According to DFT (r2SCAN), MgFeZn (space group Imma) has a resistivity times mean free path along worst axis of 34.6 ×10⁻¹⁶ Ω m².